Computed values

Calculations on the (0 1 0) face of Al<sub>4</sub>Ni<sub>2</sub>HfY [No. 38] (6.1 Å film) with HSE (remark: doubtful: it includes the strain energy of another functional's geometry) yield an E<sub>surf</sub> of 1.93 J/m^2.